* silicon, Ge-vacancy complex, charge -1, spin 3/2, about C3v symmetry, nucleus: Si with 4 Si at 2.36 to 2.37 Å, 3.94 Å from the atom with the most spin, mean of 6 alike: HSE06 (remark: the ground state is unsure; the isotropic part lacks core polarization) ²⁹Si isotropic hyperfine coupling constant -8.62 MHz, silicon-29 dipolar hyperfine coupling constant (A∥ − A_iso)/2 -1.41 MHz
* 4H-silicon carbide, W interstitial, 4H polytype, charge +3, spin 1/2, about Cs symmetry, nucleus: Si with 4 C at 1.77 to 2.04 Å and 1 W at 2.33 Å, 2.33 Å from the atom with the most spin, mean of 2 alike: r²SCAN on HSE06 geometries (remark: the isotropic part lacks core polarization) ²⁹Si isotropic hyperfine coupling constant 14.6 MHz, silicon-29 dipolar hyperfine coupling constant (A∥ − A_iso)/2 -1.93 MHz
* β-silicon nitride (space group P63/m, hexagonal), substitutional As on the Si site, charge -2, spin 1/2, about C1 symmetry, nucleus: Si with 4 N at 1.64 to 1.78 Å, 3.54 Å from the atom with the most spin: HSE06 (remark: this charge is never the stable one; the isotropic part lacks core polarization) ²⁹Si isotropic hyperfine coupling constant 3.91 MHz, silicon-29 dipolar hyperfine coupling constant (A∥ − A_iso)/2 -1.82 MHz
* alpha-quartz silica, defect pair of a vacancy on the Si sublattice and substitutional Zr on the Si site, charge -1, spin 1/2, about C1 symmetry, nucleus: Si with 4 O at 1.61 to 1.62 Å, 4.15 Å from the atom with the most spin: HSE06 (remark: the isotropic part lacks core polarization) ²⁹Si isotropic hyperfine coupling constant -0.65 MHz, silicon-29 dipolar hyperfine coupling constant (A∥ − A_iso)/2 -0.26 MHz